Simulation summary

In2Ca3O6 (space group Pmc21, no. 26)
functional: r2SCAN with independent particles and HSE06's gap, where absorption reaches 1 per μm
absorption onset (α = 1 μm⁻¹): 4.13 eV